Computed values

compound, symmetry, system, theory, remark, strain normal to the (0001) plane [%]
AsMn2SbO6, R3m, +3% biaxial strain in the (0001) plane, PBE, -, -2.102
Be, "P6_3/mmc, No. 194", +1.6% (0001) biaxial strain, PBEsol, -, -0.048
In5BN4P2, "P3m1, No. 156", +1% (0001) biaxial strain, PBEsol, -, -0.560
SnHfZn2O6, "R3, No. 146", -2% (0001) biaxial strain, PBEsol, doubtful, 1.947